MoTiZr (I4mm) | r²SCAN+rVV10 | volume: 18.3 Å³ per atom
AgY2Cd (Fm-3m) | SCAN (remark: doubtful: it includes the strain energy of another functional's geometry) | energy of formation: -0.46 eV per atom
ZrBiCuS4 (Imma), at 2 GPa | DFT (PBEsol) | lowest optical phonon at the zone centre (negative if imaginary): 36.97 cm⁻¹
YMnIrGe2 (F222) | HSE06 hybrid DFT | computed band gap: 0.00 eV
Ba4SbP (P4/mmm), on the lattice of Ba4AsP | DFT (PBEsol) | resistivity times mean free path, ρλ (along c): 37.17 10⁻¹⁶ Ω m²
MoY6O12 (R-3), under uniaxial strain of -3% in the [11-20] direction | PET-MAD-S 1.6 (machine-learned potential) | energy relative to the unstrained cell: 6.616 meV/atom | uniaxial stress, positive in tension: -5.238 GPa
In4AlAs4Sb (R3m) | DFT-LDA | volume: 27.7 Å³ per atom
Al3In2As2Sb3 (R3m), (0001) in-plane biaxial strain of -4.5%, no out-of-plane cell relaxation | DFT (PBEsol) | energy relative to the unstrained cell: 53.70 meV/atom | mean in-plane stress, positive in tension: -7.318 GPa
Tl4HgCd3Cl4 (I-42m), +2.4% (001) biaxial strain | HSE06 hybrid DFT (remark: doubtful) | density of states within about 0.4 eV of the Fermi level: 0.083 states/eV per atom
Bi3Ga3Cd3SeS2 (Cm) | HSE06 hybrid DFT | volume: 29.3 Å³ per atom
AsBi5 (Cm) | r²SCAN+D3(BJ) | volume: 34.3 Å³ per atom
La2Zn (P4/mmm) | HSE06 hybrid DFT | energy of formation: -0.23 eV per atom